formula  case  theory  remark  ⁶⁷Zn quadrupolar coupling constant C_Q [MHz]
InGaZnO4 in a low-density amorphous state at 4.75 g/cm³  Zn atom (bonded to 4 O; 3.08 Å from the defect) at an O vacancy (charge 0; the missing O was bonded to 1 In and 3 Zn; nearest metals Zn at 1.6 Å, In at 1.6 Å, Zn at 2.3 Å, Zn at 3.0 Å and Zn at 3.1 Å)  HSE06 on r2SCAN geometries  such values missed their lab check; a learned potential made the glass; includes a lasting rearrangement of the glass  8.2